Computed values

Within PBEsol, Eu4In3Mg [R-3m, No. 166] is found to have a total magnetic moment per atom of 3.52 Bohr magnetons per atom.
Within vdW-DF, MgO7Si2Zr [C2, No. 5] is found to have an electron effective mass of 1.83 mₑ.
Cl5MoORb2 [I4mm, No. 107] ((110)-plane biaxial strain: -1%) was studied in HSE06, where its theoretical electronic band gap equals 2.67 eV.
Within PET-OMAD-S (machine-learned potential), Cu2LuSi [Cmcm, No. 63] (remark: without LO-TO splitting) is found to have a highest phonon wavenumber at q = 0 (without LO–TO splitting) of 333 cm-1.
Within PET-OMat-S (machine-learned potential), MgPbS3SeSn2 [Cm, No. 8] is found to have a frequency of the lowest Γ-point optical mode (negative values denote imaginary frequencies) of 45.11 cm-1.
Within PBEsol, In2N5Sc2Y [R3m, No. 160] (+0.75% uniaxial strain parallel to [0001]) is found to have a reciprocal of the direction-averaged inverse hole effective mass of 0.409 mₑ, a strain-induced change in total energy of 0.614 meV atom⁻¹ and a uniaxial stress (tension positive) of 2.314 GPa.
Within rev-vdW-DF2, MoS2 [P-6m2] is found to have a lowest photon energy hν with α ≥ 10 μm⁻¹ of 1.888 eV, a spectral reflectance at 589 nm of 42.45 %, an index of refraction n for 589 nm light of 4.644, an index of refraction n for 193 nm light of 1.432 and an extinction coefficient at 193 nm of 2.199. When MoS2 (molybdenite, P63/mmc) is measured, the refractive index is 4.7 (at 589.3 nm).
Within B3LYP, C17H15NO4 [P1, No. 1] (+2% biaxial strain parallel to (001), zero out-of-plane strain) is found to have a theoretical lowest direct band-gap energy E_dir of 3.773 eV.
Within HSE06, CdCoF5 [Immm, No. 71] (non-spin-polarized) is found to have a theoretical electronic band gap of 3.61 eV.
Within HSE06, In5As3S3 [Pmm2] is found to have a mean atomic volume of 28.7 Å^3/atom.
AlMg2Zn [Amm2, No. 38] was studied in HSEsol (remark: doubtful: it includes the strain energy of another functional's geometry), where its energy relative to the P63/mmc phase equals -67.88 meV atom⁻¹.
Within PBEsol, AsBa2H [P4/nmm, No. 129] is found to have an elastic constant C13 of 15.58 GPa, an elastic constant C33 of 92.03 GPa, an elastic constant C44 of 13.13 GPa, a ν_VRH of 0.271, a longitudinal sound speed in the polycrystalline material of 3.428 km s⁻¹ and a shear sound speed (polycrystalline) of 1.921 km s⁻¹.
AlCuPt3Ti [Amm2, No. 38] was studied in PBEsol, where its mean atomic volume equals 14.4 Å^3/atom.
Within PET-OMat-S (machine-learned potential), As2NiZr2 [P63/mmc, No. 194] is found to have an arithmetic mean of the Voigt and Reuss shear moduli of 55.69 GPa, a VRH Young's modulus of 146.0 GPa, an elastic constant C11 of 220.3 GPa, an elastic constant C12 of 109.2 GPa, an elastic constant C13 of 101.1 GPa and an elastic constant C33 of 135.7 GPa.
Within PBEsol, Al4CoMnO8 [F-43m, No. 216] (remark: not the ground state; without LO-TO splitting) is found to have a highest phonon wavenumber at q = 0 (without LO–TO splitting) of 762 cm-1.
OS3Sc2Sr [Cmc21, No. 36] ((001)-plane biaxial strain: +1.5%) was studied in DD-RSH-CAM, where its theoretical electronic band gap equals 2.53 eV.